Calculated properties

According to DFT-LDA, layered hexagonal phase of AlN containing beryllium at 12.5% and hafnium at 12.5% of the cation sites, constrained to stay flat (stress-free, one quasi-random Al36Be6Hf6N48 cell) (remark: not checked against measurements) has a ΔE relative to wurtzite of 134.2 meV per formula unit.